Calculated properties

(111)-oriented cubic Th3Pr surface (Pm-3m, #221); r2SCAN; work function 3.58 eV